DFT results

| formula | symmetry | theory | remark | result | experimental value |
|---|---|---|---|---|---|
| 1-micrometre layer of Ga4AsP3 containing 1 × 10¹⁵ dopant atoms per cubic centimetre | - | band-to-band tunnelling in the simulated diode, from HSE06-matched PBE bands | an upper limit | tunneling current density at breakdown (log10) -20 A/cm² | - |
| LiMgPtSn (331) surface | F-43m, cubic | r²SCAN | - | surface formation energy 0.95 J/m2 | - |
| ZrPt5P | P4/mmm, tetragonal | r²SCAN | - | cell volume per atom 15.9 Å³/atom | - |
| BP–BAs alloy (15% BAs) doped with Be to 10^17.3 cm⁻³, grown at 900 °C, anion share 0.1 and a hydrogen partial pressure of 10^−1 bar, with a post-growth anneal at 700 °C | - | VASP (PBEsol with hybrid band edges) | in holes, at the solubility limit | doping limit in cm⁻³ (log10) 18.33 | - |
| Hf2As2S7 | Pm, monoclinic | r2SCAN+rVV10 | - | formation energy per atom -1.01 eV atom⁻¹ | - |
| 1.05-micrometre layer of Al3GaAs3P containing 1 × 10¹⁵ dopant atoms per cubic centimetre | - | VASP (mBJ) | an upper limit | tunneling current density at breakdown (log10) -20 A/cm² | - |
| TiVRe2 | Fm-3m | r2SCAN+rVV10 | - | net spin moment 0.00 μ_B/atom | - |
| tetragonal BiOI | P4/nmm | DD-r2SCANH with spin-orbit coupling | - | calculated band gap Eg 2.22 eV | band gap = 1.8 eV (PbFCl type, approximate) |